| formula | system | functional | remark | log10(net TOF / s⁻¹) at 150 °C, without competing reactions | log10(net TOF / s⁻¹) at 250 °C, without competing reactions | log10(net TOF / s⁻¹) at 350 °C, without competing reactions | log10(net TOF / s⁻¹) at 450 °C, without competing reactions |
|---|---|---|---|---|---|---|---|
| a-HfO2:OH (6.7 per nm²) with Ru(chd)(CO)2* from the Ru(chd)(CO)3 → Ru(chd)(CO)2* + CO step | reaction Ru(chd)(CO)2* + H2 → Ru(chd)(CO)(H2)* + CO, 1.19 nm² cell, gas at 10 Pa | transition-state theory on HSE06-D3(BJ)//r2SCAN+rVV10 | not checked against measurements; one patch of a glass that a learned potential made; with estimated vibrations | -13.9 | -10.6 | -8.4 | -6.8 |